Calculated properties

With HSE06 on r2SCAN geometries, we obtain for a Ga atom (neighbours O at 1.85, 1.91 and 1.92 Å; nearest metal Ga at 3.11 Å; 1.71 Å from the defect) with the most spin in its sphere at an O vacancy (charge +1; the missing O was bonded to 1 In, 2 Ga and 1 Zn; nearest metals Ga at 1.7 Å, Zn at 2.2 Å, In at 2.6 Å, Ga at 2.8 Å and Ga at 3.1 Å) in In-Ga-Zn oxide (amorphous, 1:3:6 metal atomic ratio) (remark: not checked against measurements; a learned potential made the glass; this method's Ga and In couplings were 30 to 70% too small in two measured radicals; the isotropic part lacks core polarization; this form is never the stable one in HSE06) an isotropic hyperfine parameter for ⁶⁹Ga of 2352 MHz, a principal value of A(⁶⁹Ga) with the smallest magnitude of 2288 MHz, a ⁶⁹Ga hyperfine principal value (intermediate in magnitude) of 2290 MHz and a largest-magnitude principal component of the gallium-69 hyperfine interaction of 2477 MHz.
With HSE06 on r2SCAN geometries, we obtain for a Ga atom (neighbours O at 1.85, 1.86, 1.93, 2.01 and 2.18 Å; nearest metal Zn at 2.77 Å; 3.26 Å from the defect) at interstitial H (charge 0; as H on metal; nearest metals Zn at 1.8 Å, Zn at 1.8 Å, Zn at 2.8 Å, Ga at 3.1 Å and Ga at 3.1 Å) in amorphous InGaZnO$_4$ with a low mass density of 5.53 g cm⁻³ (remark: a learned potential made the glass; the structure isn't a minimum in HSE06; this method's Ga and In couplings were 30 to 70% too small in two measured radicals; the isotropic part lacks core polarization; this form is never the stable one in HSE06) an isotropic hyperfine parameter for ⁶⁹Ga of -33.7 MHz, a principal value of A(⁶⁹Ga) with the smallest magnitude of -32.0 MHz, a ⁶⁹Ga hyperfine principal value (intermediate in magnitude) of -34.0 MHz and a largest-magnitude principal component of the gallium-69 hyperfine interaction of -34.9 MHz.
With LAK on r2SCAN geometries, we obtain for a Ga atom (neighbours O at 1.85, 1.90 and 1.90 Å; nearest metal Zn at 2.89 Å; 1.77 Å from the defect) with the most spin in its sphere at an O vacancy (charge +1; the missing O was bonded to 2 Ga and 2 Zn; nearest metals Ga at 1.8 Å, Ga at 1.8 Å, Zn at 2.3 Å, Zn at 2.4 Å and Zn at 3.5 Å) in gallium zinc oxide (amorphous, 1 Ga per 1 Zn) (remark: not checked against measurements; a learned potential made the glass; the isotropic part lacks core polarization; this form is never the stable one in HSE06) an isotropic hyperfine parameter for ⁶⁹Ga of 1977 MHz, a principal value of A(⁶⁹Ga) with the smallest magnitude of 1912 MHz, a ⁶⁹Ga hyperfine principal value (intermediate in magnitude) of 1915 MHz and a largest-magnitude principal component of the gallium-69 hyperfine interaction of 2104 MHz.
Calculations on a Ga atom (neighbours O at 1.81, 1.82 and 2.00 Å; nearest metal Ga at 2.65 Å; 2.53 Å from the defect) with the most spin in its sphere at an O vacancy holding one H (charge 0; as H on metal; the missing O was bonded to 2 Ga and 2 Zn; nearest metals Zn at 1.7 Å, Ga at 2.1 Å, Zn at 2.4 Å, Ga at 2.5 Å and Ga at 3.5 Å) in gallium zinc oxide (amorphous, 2 Ga per 1 Zn) with r²SCAN (remark: not checked against measurements; a learned potential made the glass; this method's Ga and In couplings were 30 to 70% too small in two measured radicals; the isotropic part lacks core polarization; this form is never the stable one in HSE06) yield an isotropic hyperfine parameter for ⁶⁹Ga of 1597 MHz, a principal value of A(⁶⁹Ga) with the smallest magnitude of 1534 MHz, a ⁶⁹Ga hyperfine principal value (intermediate in magnitude) of 1541 MHz and a largest-magnitude principal component of the gallium-69 hyperfine interaction of 1715 MHz.
Calculations on a Ga atom (neighbours O at 1.87, 1.88, 1.95 and 1.97 Å; nearest metal Ga at 2.87 Å; 1.78 Å from the defect) at an O vacancy (charge +1; the missing O was bonded to 3 Ga; nearest metals Ga at 1.8 Å, Ga at 1.8 Å, Ga at 2.0 Å, Ga at 3.3 Å and Ga at 3.5 Å) in indium gallium oxide (amorphous, 1 In per 5 Ga) with LAK on r2SCAN geometries (remark: not checked against measurements; a learned potential made the glass; the isotropic part lacks core polarization; this form is never the stable one in HSE06) yield an isotropic hyperfine parameter for ⁶⁹Ga of 152 MHz, a principal value of A(⁶⁹Ga) with the smallest magnitude of 138 MHz, a ⁶⁹Ga hyperfine principal value (intermediate in magnitude) of 139 MHz and a largest-magnitude principal component of the gallium-69 hyperfine interaction of 179 MHz.
With LAK on r2SCAN geometries, we obtain for a Ga atom (neighbours O at 1.84, 1.86 and 1.92 Å; nearest metal In at 2.90 Å; 1.9 Å from the defect) with the most spin in its sphere at an O vacancy holding one H (charge 0; as H on metal; the missing O was bonded to 1 In and 2 Ga; nearest metals In at 1.8 Å, Ga at 1.9 Å, Ga at 2.4 Å, Zn at 2.8 Å and In at 3.0 Å) in In-Ga-Zn oxide (amorphous, 2:3:1 metal atomic ratio) (remark: not checked against measurements; a learned potential made the glass; the isotropic part lacks core polarization; this form is never the stable one in HSE06) an isotropic hyperfine parameter for ⁶⁹Ga of 1734 MHz, a principal value of A(⁶⁹Ga) with the smallest magnitude of 1671 MHz, a ⁶⁹Ga hyperfine principal value (intermediate in magnitude) of 1675 MHz and a largest-magnitude principal component of the gallium-69 hyperfine interaction of 1857 MHz.
Calculations on a Ga atom (neighbours O at 1.81, 1.82, 1.83 and 1.92 Å; nearest metal Ga at 2.87 Å; 3.07 Å from the defect) at an O vacancy (charge +1; the missing O was bonded to 2 Ga and 1 Zn; nearest metals Ga at 1.9 Å, Ga at 1.9 Å, Zn at 2.6 Å, Ga at 3.1 Å and Ga at 3.3 Å) in amorphous Ga-Zn oxide (Ga:Zn = 5:1) with HSE06 on r2SCAN geometries (remark: not checked against measurements; a learned potential made the glass; this method's Ga and In couplings were 30 to 70% too small in two measured radicals; the isotropic part lacks core polarization; this form is never the stable one in HSE06) yield an isotropic hyperfine parameter for ⁶⁹Ga of -34.2 MHz, a principal value of A(⁶⁹Ga) with the smallest magnitude of -33.3 MHz, a ⁶⁹Ga hyperfine principal value (intermediate in magnitude) of -34.1 MHz and a largest-magnitude principal component of the gallium-69 hyperfine interaction of -35.4 MHz.
Calculations on a Ga atom (neighbours O at 1.83, 1.84 and 1.89 Å; nearest metal Ga at 3.02 Å; 1.77 Å from the defect) with the most spin in its sphere at an O vacancy (charge +1; the missing O was bonded to 3 Ga; nearest metals Ga at 1.8 Å, Ga at 2.5 Å, Ga at 2.7 Å, In at 3.0 Å and Ga at 3.3 Å) in indium gallium oxide (amorphous, 1 In per 1 Ga) with LAK on r2SCAN geometries (remark: not checked against measurements; a learned potential made the glass; it may ionize in a larger cell; the isotropic part lacks core polarization; this form is never the stable one in HSE06) yield an isotropic hyperfine parameter for ⁶⁹Ga of 2364 MHz, a principal value of A(⁶⁹Ga) with the smallest magnitude of 2294 MHz, a ⁶⁹Ga hyperfine principal value (intermediate in magnitude) of 2295 MHz and a largest-magnitude principal component of the gallium-69 hyperfine interaction of 2502 MHz.
With LAK on r2SCAN geometries, we obtain for a Ga atom (neighbours O at 1.94, 1.96, 1.97, 2.02 and 2.24 Å; H at 1.65 Å; nearest metal Ga at 2.94 Å; 1.65 Å from the defect) at an O vacancy holding one H (charge 0; as H on metal; the missing O was bonded to 3 Ga; nearest metals Ga at 1.7 Å, Ga at 1.8 Å, Ga at 1.9 Å, Ga at 3.3 Å and Ga at 3.3 Å) in Ga$_2$O$_3$ in the amorphous phase (remark: not checked against measurements; a learned potential made the glass; the isotropic part lacks core polarization; this form is never the stable one in HSE06) an isotropic hyperfine parameter for ⁶⁹Ga of 530 MHz, a principal value of A(⁶⁹Ga) with the smallest magnitude of 511 MHz, a ⁶⁹Ga hyperfine principal value (intermediate in magnitude) of 512 MHz and a largest-magnitude principal component of the gallium-69 hyperfine interaction of 567 MHz.
Calculations on a Ga atom (neighbours O at 1.84, 1.87 and 1.87 Å; nearest metal Ga at 3.17 Å; 1.9 Å from the defect) with the most spin in its sphere at an O vacancy (charge +1; the missing O was bonded to 1 In, 1 Ga and 1 Zn; nearest metals Ga at 1.9 Å, Zn at 2.5 Å, In at 2.6 Å, In at 3.1 Å and Ga at 3.4 Å) in In-Ga-Zn oxide (amorphous, 3:2:1 metal atomic ratio) with r²SCAN (remark: not checked against measurements; a learned potential made the glass; it may ionize in a larger cell; this method's Ga and In couplings were 30 to 70% too small in two measured radicals; the isotropic part lacks core polarization; this form is never the stable one in HSE06) yield an isotropic hyperfine parameter for ⁶⁹Ga of 2493 MHz, a principal value of A(⁶⁹Ga) with the smallest magnitude of 2423 MHz, a ⁶⁹Ga hyperfine principal value (intermediate in magnitude) of 2424 MHz and a largest-magnitude principal component of the gallium-69 hyperfine interaction of 2631 MHz.
Calculations on a Ga atom (neighbours O at 1.83, 1.86, 1.86 and 1.89 Å; nearest metal Ga at 2.82 Å; 2.0 Å from the defect) at an O vacancy (charge +1; the missing O was bonded to 1 In and 2 Ga; nearest metals Ga at 1.8 Å, Ga at 2.0 Å, In at 3.1 Å, Ga at 3.2 Å and Zn at 3.3 Å) in In-Ga-Zn oxide (amorphous, 1:4:1 metal atomic ratio) with HSE06 on r2SCAN geometries (remark: not checked against measurements; a learned potential made the glass; this method's Ga and In couplings were 30 to 70% too small in two measured radicals; the isotropic part lacks core polarization; this form is never the stable one in HSE06) yield an isotropic hyperfine parameter for ⁶⁹Ga of 98.0 MHz, a principal value of A(⁶⁹Ga) with the smallest magnitude of 85.0 MHz, a ⁶⁹Ga hyperfine principal value (intermediate in magnitude) of 88.0 MHz and a largest-magnitude principal component of the gallium-69 hyperfine interaction of 120 MHz.
With r²SCAN, we obtain for a Ga atom (neighbours O at 1.85, 1.90, 1.93, 1.94 and 2.02 Å; nearest metal In at 3.02 Å; 2.66 Å from the defect) at interstitial H (charge 0; as H on metal; nearest metals In at 2.1 Å, Ga at 2.7 Å, In at 2.8 Å, In at 3.2 Å and Ga at 3.2 Å) in amorphous In-Ga oxide (In:Ga = 2:1) (remark: a learned potential made the glass; the structure isn't a minimum in HSE06; this method's Ga and In couplings were 30 to 70% too small in two measured radicals; the isotropic part lacks core polarization; this form is never the stable one in HSE06) an isotropic hyperfine parameter for ⁶⁹Ga of -37.8 MHz, a principal value of A(⁶⁹Ga) with the smallest magnitude of -36.5 MHz, a ⁶⁹Ga hyperfine principal value (intermediate in magnitude) of -37.7 MHz and a largest-magnitude principal component of the gallium-69 hyperfine interaction of -39.1 MHz.
With HSE06 on r2SCAN geometries, we obtain for a Ga atom (neighbours O at 1.82, 1.86, 1.94 and 2.20 Å; nearest metal Zn at 2.92 Å; 1.7 Å from the defect) at an O vacancy (charge +1; the missing O was bonded to 1 In and 2 Ga; nearest metals Ga at 1.7 Å, Ga at 1.9 Å, In at 2.6 Å, Ga at 3.1 Å and Zn at 3.4 Å) in amorphous In-Ga-Zn oxide (In:Ga:Zn = 2:1:2) (remark: not checked against measurements; a learned potential made the glass; this method's Ga and In couplings were 30 to 70% too small in two measured radicals; the isotropic part lacks core polarization; this form is never the stable one in HSE06) an isotropic hyperfine parameter for ⁶⁹Ga of 842 MHz, a principal value of A(⁶⁹Ga) with the smallest magnitude of 798 MHz, a ⁶⁹Ga hyperfine principal value (intermediate in magnitude) of 799 MHz and a largest-magnitude principal component of the gallium-69 hyperfine interaction of 929 MHz.
With r²SCAN, we obtain for a Ga atom (neighbours O at 1.83, 1.87 and 1.88 Å; H at 1.65 Å; nearest metal Zn at 2.83 Å; 1.65 Å from the defect) at an O vacancy holding one H (charge 0; as H on metal; the missing O was bonded to 1 Ga and 3 Zn; nearest metals Ga at 1.8 Å, Zn at 2.1 Å, Zn at 2.2 Å, Zn at 3.0 Å and Ga at 3.3 Å) in amorphous Ga-Zn oxide (Ga:Zn = 1:2) (remark: not checked against measurements; a learned potential made the glass; this method's Ga and In couplings were 30 to 70% too small in two measured radicals; the isotropic part lacks core polarization; this form is never the stable one in HSE06) an isotropic hyperfine parameter for ⁶⁹Ga of 79.5 MHz, a principal value of A(⁶⁹Ga) with the smallest magnitude of 74.9 MHz, a ⁶⁹Ga hyperfine principal value (intermediate in magnitude) of 75.1 MHz and a largest-magnitude principal component of the gallium-69 hyperfine interaction of 88.5 MHz.
With LAK on r2SCAN geometries, we obtain for a Ga atom (neighbours O at 1.86, 1.88 and 1.89 Å; nearest metal Ga at 3.05 Å; 1.75 Å from the defect) with the most spin in its sphere at an O vacancy (charge +1; the missing O was bonded to 1 In and 2 Ga; nearest metals Ga at 1.8 Å, Ga at 1.9 Å, In at 2.0 Å, Ga at 3.0 Å and Ga at 3.3 Å) in amorphous In-Ga oxide (In:Ga = 1:2) (remark: not checked against measurements; a learned potential made the glass; the isotropic part lacks core polarization; this form is never the stable one in HSE06) an isotropic hyperfine parameter for ⁶⁹Ga of 1992 MHz, a principal value of A(⁶⁹Ga) with the smallest magnitude of 1931 MHz, a ⁶⁹Ga hyperfine principal value (intermediate in magnitude) of 1932 MHz and a largest-magnitude principal component of the gallium-69 hyperfine interaction of 2113 MHz.
With r²SCAN, we obtain for a Ga atom (neighbours O at 1.87, 1.88 and 1.89 Å; H at 1.56 Å; nearest metal Ga at 2.97 Å; 1.56 Å from the defect) at an O vacancy holding two H (charge +1; as two H on metals; the missing O was bonded to 1 In, 1 Ga and 2 Zn; nearest metals Ga at 1.7 Å, Zn at 1.9 Å, Zn at 2.3 Å, In at 2.8 Å and Zn at 3.5 Å) in In-Ga-Zn oxide (amorphous, 1:3:2 metal atomic ratio) (remark: a learned potential made the glass; this method's Ga and In couplings were 30 to 70% too small in two measured radicals; the isotropic part lacks core polarization; this form is never the stable one in HSE06) an isotropic hyperfine parameter for ⁶⁹Ga of 82.4 MHz, a principal value of A(⁶⁹Ga) with the smallest magnitude of 77.1 MHz, a ⁶⁹Ga hyperfine principal value (intermediate in magnitude) of 78.6 MHz and a largest-magnitude principal component of the gallium-69 hyperfine interaction of 91.6 MHz.
With LAK on r2SCAN geometries, we obtain for a Ga atom (neighbours O at 1.82, 1.83 and 1.88 Å; nearest metal Ga at 3.04 Å; 1.84 Å from the defect) with the most spin in its sphere at an O vacancy (charge +1; the missing O was bonded to 1 Ga and 2 Zn; nearest metals Ga at 1.8 Å, Zn at 2.0 Å, Zn at 2.2 Å, In at 2.9 Å and Ga at 3.4 Å) in In-Ga-Zn oxide (amorphous, 5:1:3 metal atomic ratio) (remark: not checked against measurements; a learned potential made the glass; the isotropic part lacks core polarization; this form is never the stable one in HSE06) an isotropic hyperfine parameter for ⁶⁹Ga of 918 MHz, a principal value of A(⁶⁹Ga) with the smallest magnitude of 863 MHz, a ⁶⁹Ga hyperfine principal value (intermediate in magnitude) of 865 MHz and a largest-magnitude principal component of the gallium-69 hyperfine interaction of 1025 MHz.